DFT results

sX-LDA predicts that a neutral S vacancy (V_S) in a sheet of ordered PtS0.5Te1.5 (36-atom cell) has a theoretical E_gap (HOMO-LUMO) of 0.015 eV.
PBEsol predicts that Ga substituting for Ge (site 6 of 8) in SnGe8Si3 (space group P1) (1 in 16) has a theoretical E_gap (HOMO-LUMO) of 0.000 eV.
vdW-DF2 gives neutral antisite Pb on the In sublattice (Pb_In) in a sheet of In2PbF4 (indium lead fluoride) (28-atom cell) a theoretical E_gap (HOMO-LUMO) of 0.000 eV.
HISS predicts that Co substituting for Ti (Co_Ti) in rhombohedral TiBaO3 (1 in 9) has a theoretical E_gap (HOMO-LUMO) of 2.572 eV, a total spin magnetic moment of the cell of 5 μB and a max. atomic spin moment m_s of 3.308 μB.